compound & space group & system & method & calculated E_g^dir [eV] \\
\hline
Mg6ZrS8 & Fm-3m & - & evGW@r2SCAN & 4.065 \\
AlSiP & P3m1 & -3% uniaxial strain along [0001] & DFT-HSE06 & 2.327 \\
Al4AsSb3 & R3m & on the lattice of Ga4AsSb3 & DFT-HSE06 & 1.123 \\
CdZn4S4Se & R3m & - & DFT-PBEsol & 0.728 \\